| Crystal | Case | Theory | Remark | E(solute at its as-cleaved free-surface site) − E(solute on a substitutional site in bulk Mo) [eV] |
|---|---|---|---|---|
| F at the bcc Mo Σ13 (510)[001] symmetric tilt boundary | one solute atom per 0.76 nm² | DFT-r2SCAN | not checked against measurements | -5.65 |